First-principles data

We ran r2SCAN on ordered Mg<sub>0.5</sub>Cd<sub>0.5</sub>Te in P-4m2, no. 115 ((001) biaxial strain, ε<sub>∥</sub> = +2.4%, ε<sub>⊥</sub> = 0) and found that its energy difference ΔE with respect to the unstrained lattice is 9.480 meV atom⁻¹ and its average in-plane stress (σ<sub>xx</sub> + σ<sub>yy</sub>)/2 (tensile > 0) is 1.842 GPa.
When AgInSe2 in R-3m (-1.5% uniaxial strain along [1-100]) is calculated with PET-OMAD-S (machine-learned potential), the energy difference ΔE with respect to the unstrained lattice is 0.992 meV atom⁻¹ and the longitudinal stress in uniaxial tension (+) or compression (−) is -0.967 GPa.
We ran MS-B86bl on orthorhombic-II hafnium dioxide ((001) biaxial strain, ε<sub>∥</sub> = +2.4%, ε<sub>⊥</sub> = 0) and found that its energy difference ΔE with respect to the unstrained lattice is 17.40 meV atom⁻¹ and its average in-plane stress (σ<sub>xx</sub> + σ<sub>yy</sub>)/2 (tensile > 0) is 11.57 GPa.
When ZrGeO4 in Cmmm (-0.75% uniaxial strain along [100]) is calculated with rigid-ion Morse (force field), the energy difference ΔE with respect to the unstrained lattice is 0.706 meV atom⁻¹ and the longitudinal stress in uniaxial tension (+) or compression (−) is -2.730 GPa.
When LiMgH<sub>3</sub> in R3c, no. 161 (shear strain of +0.75% between the [11-20] and [1-100] directions) is calculated with PET-MAD-S 1.6+D3(BJ) (machine-learned potential), the energy difference ΔE with respect to the unstrained lattice is 0.060 meV atom⁻¹ and the shear stress component is 0.278 GPa.
We ran PBEsol on ScZnAlO<sub>4</sub> in R3m, no. 160 (uniaxial [0001] strain of -1.2%) and found that its energy difference ΔE with respect to the unstrained lattice is 1.175 meV atom⁻¹ and its longitudinal stress in uniaxial tension (+) or compression (−) is -2.672 GPa.
We ran MACE-MPA-0 (machine-learned potential) on IrRhZnGa in F-43m (+3% biaxial strain in the (110) plane) and found that its energy difference ΔE with respect to the unstrained lattice is 22.22 meV atom⁻¹ and its average in-plane stress (σ<sub>xx</sub> + σ<sub>yy</sub>)/2 (tensile > 0) is 7.850 GPa.
We ran rev-vdW-DF2 on BaCu2GeSe4 in I222 (-0.75% biaxial strain in the (001) plane) and found that its energy difference ΔE with respect to the unstrained lattice is 0.624 meV atom⁻¹ and its average in-plane stress (σ<sub>xx</sub> + σ<sub>yy</sub>)/2 (tensile > 0) is -0.475 GPa.
When B<sub>2</sub>NP in P-4m2, no. 115 (uniaxial [001] strain of +1%) is calculated with r2SCAN+D4, the energy difference ΔE with respect to the unstrained lattice is 1.229 meV atom⁻¹ and the longitudinal stress in uniaxial tension (+) or compression (−) is 4.831 GPa.
We ran PET-OMat-S (machine-learned potential) on CrIr3 in Pm-3m (-1.5% biaxial strain in the (110) plane) and found that its energy difference ΔE with respect to the unstrained lattice is 13.93 meV atom⁻¹ and its average in-plane stress (σ<sub>xx</sub> + σ<sub>yy</sub>)/2 (tensile > 0) is -10.96 GPa.
When InAl<sub>2</sub>As<sub>3</sub> in Imm2, no. 44 ((001) biaxial strain, ε<sub>∥</sub> = -3.6%, ε<sub>⊥</sub> = 0) is calculated with PET-MAD-S 1.6 (machine-learned potential), the energy difference ΔE with respect to the unstrained lattice is 30.26 meV atom⁻¹ and the average in-plane stress (σ<sub>xx</sub> + σ<sub>yy</sub>)/2 (tensile > 0) is -5.926 GPa.
We ran PET-MAD-S 1.6+D3(BJ) (machine-learned potential) on Cd<sub>3</sub>Hg<sub>2</sub>Zn<sub>3</sub>S<sub>8</sub> in P3m1, no. 156 (biaxial ε<sub>∥</sub> = -1%, (0001) plane) and found that its energy difference ΔE with respect to the unstrained lattice is 1.433 meV atom⁻¹ and its average in-plane stress (σ<sub>xx</sub> + σ<sub>yy</sub>)/2 (tensile > 0) is -1.010 GPa.